Simulation summary

Calculations on the band of the Si-O stretch of OH bonded to Si (the higher in wavenumber of 2 such; one mode per cell) at the reacting site after the step O-SiH3* + H2O → O-SiH2(OH)* + H2 (earlier: SiH3(NiPr2) binds at O-H and loses NiPr2 as HNiPr2) on (101)-oriented alpha-cristobalite SiO2 with 4.9 Q3 Si-OH surface sites per nm² (cell area 1.6 nm²) with rev-vdW-DF2 (remark: such values missed their lab check in r2SCAN+rVV10; the product may have lower forms) yield a harmonic frequency of 924 cm⁻¹.